PBEsol gives the band of the O-H stretch of hydrogen-bonded OH bonded to Si (the lower in wavenumber of 2 such; 4 modes per cell) at the reacting site before the step O-H* + HfCl4 → O-HfCl3* + HCl on α-quartz SiO2(0001) with 9.7 geminal silanols per nm² (cell covering 1.4 square nanometres) (remark: not checked against measurements; rough, from few k-points) an infrared intensity (per cell, summed over both in-plane directions) of 8200 km/mol.